## ScCuSTe in Pmm2, -3% uniaxial strain along [001], other dimensions held
rSCAN results
theoretical bandgap energy: 0.00 eV